First-principles data

- Ba4Hf3O10 (space group I4/mmm): PBE mass density 7.71 g cm⁻³, decomposition energy ΔE_d (compound minus competing phases) 0 meV atom⁻¹, atomisation energy per atom 6.65 eV/atom
- monoclinic VMn2H2 (space group C2/m, no. 12): r2SCAN mass density 5.94 g cm⁻³, decomposition energy ΔE_d (compound minus competing phases) 37 meV atom⁻¹, atomisation energy per atom 3.29 eV/atom, DOS(E_F) 0.38 per eV per atom
- AgMnRuBr6 (space group P312): r²SCAN+U+rVV10 mass density 5.13 g cm⁻³, DOS(E_F) 0.12 per eV per atom
- tetragonal CsKSnI6 (space group I-4, no. 82): r²SCAN+rVV10 mass density 4.59 g cm⁻³, atomisation energy per atom 2.54 eV/atom
- orthorhombic CePd2Al5 (space group Immm, no. 71): r2SCAN mass density 5.52 g cm⁻³, decomposition energy ΔE_d (compound minus competing phases) 11 meV atom⁻¹, atomisation energy per atom 4.49 eV/atom, DOS(E_F) 0.32 per eV per atom
- rhombohedral KIO3 (space group R3, no. 146): r2SCAN mass density 4.00 g cm⁻³, decomposition energy ΔE_d (compound minus competing phases) -95 meV atom⁻¹, atomisation energy per atom 3.12 eV/atom; vs experiment: KIO3 (P1): density = 3930 kg/m³ (305 K)
- orthorhombic CdSnAs2 (space group Pmc2_1, no. 26): PBE mass density 5.38 g cm⁻³, decomposition energy ΔE_d (compound minus competing phases) 19 meV atom⁻¹, atomisation energy per atom 2.58 eV/atom, DOS(E_F) 0.013 per eV per atom; vs experiment: CdSnAs2 (chalcopyrite, I-42d): density = 5.72 g/cm³
- orthorhombic CsUF4 (space group Pnma, no. 62): r2SCAN mass density 6.87 g cm⁻³, decomposition energy ΔE_d (compound minus competing phases) -32 meV atom⁻¹, atomisation energy per atom 5.27 eV/atom
- cubic NaCrSe2 (space group Fd-3m, no. 227): PBE mass density 4.67 g cm⁻³, decomposition energy ΔE_d (compound minus competing phases) 26 meV atom⁻¹, atomisation energy per atom 3.39 eV/atom
- tetragonal RbRu2O5F (space group I-4m2, no. 119): r2SCAN mass density 4.91 g cm⁻³, decomposition energy ΔE_d (compound minus competing phases) -14 meV atom⁻¹, atomisation energy per atom 4.62 eV/atom
- tetragonal MnCrVO6 (space group P4_2nm, no. 102): r²SCAN+U mass density 4.89 g cm⁻³
- cubic Cs2SbCl6 (space group Fm-3m, no. 225): r²SCAN+rVV10 mass density 3.66 g cm⁻³, decomposition energy ΔE_d (compound minus competing phases) -22 meV atom⁻¹, atomisation energy per atom 3.06 eV/atom, DOS(E_F) 0.47 per eV per atom